First-principles data

When an isolated neutral Ca–Mo atom pair (lowest potential curve found, separated-atom asymptote set to zero) is calculated with scalar-relativistic r²SCAN (remark: not checked against measurements), the interaction energy at a separation of 2 Å is 1.616 eV, the interaction energy at a separation of 2.2 Å is 0.628 eV, the interaction energy at a separation of 2.4 Å is 0.158 eV, the interaction energy at a separation of 2.6 Å is -0.053 eV and the interaction energy at a separation of 2.8 Å is -0.440 eV.